Calculated properties

## ScHf2N3 (P-3m1), (10-10) surface, 8.2 Å film
HSE06 results
DOS within ~0.2 eV of EF: 0.287 states/eV per atom